Calculated properties

| formula | case | theory | remark | change in adsorption energy from the clean surface (positive if weaker) [eV] |
|---|---|---|---|---|
| atomic hydrogen adsorbed on ruthenium (0001) with oxygen preadsorbed at 12.6 atoms/nm² | in-plane cell area 1.59 nm² | optB88-vdW//rev-vdW-DF2 | the same calculation in rev-vdW-DF2 missed its lab check on clean surfaces; the clean surface's cell may differ in width | 0.51 |
| CH2CHCH2O adsorbed on Rh(111) precovered with 5.7 CO per nm² | 1.57 nm² cell | r²SCAN+rVV10//rev-vdW-DF2 | the same calculation in rev-vdW-DF2 missed its lab check on clean surfaces; the slab's lower magnetic state isn't used; the clean surface's cell may differ in width | -0.25 |
| MoCl$_{4}$ adsorbed on Mo(110) with an O precoverage of 6.2 nm⁻² | in-plane cell area 1.12 nm² | rev-vdW-DF2 | this method missed its lab check on clean surfaces; the layer rearranges into a higher form than its reference, and a lower one may exist; it may split as it lands; an adsorbed state may be short-lived | 1.04 |
| O$_{2}$(ad) on an Ir(111) slab preloaded with 1.2 C5H4Et groups per nm² | in-plane cell area 1.61 nm² | RPBE//rev-vdW-DF2 | the same calculation in rev-vdW-DF2 missed its lab check on clean surfaces; the clean surface's cell may differ in width | -0.05 |